We ran optB88-vdW on Cs2HfCl4Br2 (#12) and found that its shear modulus (Hill average) is 8.86 GPa, its Young's modulus (Hill average) is 22.78 GPa, its Poisson's ratio (Hill average) is 0.286, its longitudinal speed of sound in a polycrystal is 2.622 km/s and its transverse speed of sound in a polycrystal is 1.436 km/s.
We ran r²SCAN on GeSi2 (#164) and found that its lowest optical phonon at the zone centre (negative if imaginary) is 79.82 cm⁻¹, its mean lattice thermal conductivity at 300 K is 80.34 W/(m K), its lattice thermal conductivity across the c axis at 300 K is 87.31 W/(m K), its lattice thermal conductivity along the c axis at 300 K is 66.39 W/(m K) and its mean lattice thermal conductivity at 300 K with a single isotope of each element is 93.14 W/(m K).
We ran BEEF-vdW on Ba2CoO3 (#71) and found that its volume is 17.4 Å³ per atom.
We ran LDA on YBiV2O8 (#119) and found that its formation energy is -2.80 eV per atom.
We ran GW (G0W0 from r²SCAN) on Li2Na2HfTe4 (#21) and found that its theoretical smallest direct gap is 4.828 eV.
When Ta2RuAl3 (R-3m) (on the lattice of Hf2RuAl3) is calculated with HSE, the theoretical band gap is 0.00 eV.
When Na2LaTlI6 (R3) is calculated with PET-OMAD-S (machine-learned potential), the elastic constant C11 is 22.37 GPa, the elastic constant C12 is 15.74 GPa, the elastic constant C13 is 13.69 GPa, the elastic constant C33 is 18.09 GPa and the elastic constant C44 is 2.23 GPa.
When ZrAgGe2 (#129) is calculated with HSE12s (remark: without LO-TO splitting), the highest zone-center phonon is 226 cm⁻¹.
When CoPd7 (#139) is calculated with PBEsol+DMFT, the theoretical band gap is 0.00 eV.
We ran r²SCAN on Y4Sc2WO12 (#1) and found that its formation energy is -3.61 eV per atom.
When K2HfBr6 (C2/m) is calculated with GGA-PBEsol, the static dielectric constant is 9.3.
We ran GGA-PBEsol on ordered GaAs0.6Sb0.4 (#44) (remark: without LO-TO splitting) and found that its highest zone-center phonon is 256 cm⁻¹.